Calculated properties

We ran HSE06 ΔSCF on r2SCAN+rVV10 geometries on a surface O atom (bonded to 3 Hf; 3.3 Å below the adsorbate-free surface's top heavy atom; one of 3 alike) beside intact adsorbed ZrCp(NMe2)3 on fluorinated monoclinic HfO2(-111) surface (18.3 F/nm²) (coverage = 0.76/nm2) (remark: its lab check passed, but had no case like this; the surface is metastable, as it has a lower form; partly dissociated, with a bond stretched by over 18%; a bond of the surface opens) and found that its core-level O 1s binding energy (from the vacuum level of the adsorbate-free surface, calibrated to one measured line) is 537.64 eV and its core-level O 1s binding-energy shift (relative to the substrate's own line) is -0.31 eV.
We ran PBEsol ΔSCF on r2SCAN+rVV10 geometries on an O atom (in CHFeO2; bonded to C and Fe; accepting an H bond from O; one of 2 alike) of the adsorbed product of the step O-Fe(C5H5)* + HCOOH → O-Fe(O2CH)* + CpH (earlier: FeCp2 binds at O-H and loses Cp as CpH) on SiO2(101) (α-cristobalite, single SiOH: 4.9 nm⁻²) (coverage = 0.61/nm2) (remark: its lab check passed, but had no case like this; the product may have lower forms; less sure, as electrons probably drifted into a level that the hole pulls down) and found that its core-level O 1s binding energy (from the vacuum level of the adsorbate-free surface, calibrated to one measured line) is 538.11 eV and its core-level O 1s binding-energy shift (relative to the substrate's own line) is 0.16 eV.